monoclinic Sn4CdHgSe2Te4 (C2) / LDA (remark: doubtful: it includes the strain energy of another functional's geometry) / energy of mixing from Sn2HgSeTe2 and Sn2CdSeTe2 in the Imm2 structure: 1.862 meV/atom